1. chalcopyrite MgSiN<sub>2</sub> (space group I-42d, No. 122): DFT-PBEsol volume 10.6 Å³ per atom
2. tetragonal CaSnF<sub>4</sub> (space group P4/nmm, No. 129): PET-MAD-S 1.6+D3(BJ) (machine-learned potential) formation energy -3.28 eV per atom
3. trigonal YScAlN<sub>3</sub> (space group P3m1, No. 156), on the lattice of YScGaN3: r2SCANh calculated band gap 1.39 eV
4. Ba2PbHfO6 (space group Fm-3m): DFT-PBE electron effective mass 0.31 electron masses
5. rhombohedral ordered In<sub>0.5</sub>Ga<sub>0.5</sub>Bi (space group R3m, No. 160), on the lattice of InGaSb2: DFT-PBE density of states within about 0.2 eV of the Fermi level 0.109 states/eV per atom
6. trigonal Cu<sub>5</sub>ZnO<sub>6</sub> (space group P-3m1, No. 164): SevenNet-0 (machine-learned potential) formation energy -0.58 eV per atom
7. tetragonal CaCu<sub>2</sub>S<sub>2</sub> (space group I4/mmm, No. 139): DFT (r2SCAN) formation energy -1.01 eV per atom
8. orthorhombic Br3Cl3Cs3KRb2 (space group Cmm2), +1.2% (010) biaxial strain: DFT (r2SCAN) (remark: doubtful) hole mass (harmonic mean over directions) 1.718 m_e
9. cubic SrZrO<sub>3</sub> (space group Pm-3m, No. 221), on the lattice of SrRuO3: DFT (r2SCAN) calculated band gap 4.17 eV
10. ZnSiN2 (space group P3m1), at 5 GPa: GW (G0W0 from PBE) calculated smallest direct gap 2.206 eV
11. YbNiSb (space group F-43m), +2.4% biaxial strain in the (001) plane, other dimensions held: DFT-PBEsol density of states within about 0.2 eV of the Fermi level 1.015 states/eV per atom, mean Fermi velocity 3.067 10⁵ m/s, energy relative to the unstrained cell 13.98 meV/atom, mean in-plane stress, positive in tension 4.346 GPa
12. Ni7Si4 (space group P-6m2), +0.5% biaxial strain in the (0001) plane: DFT-PBEsol volume 11.2 Å³ per atom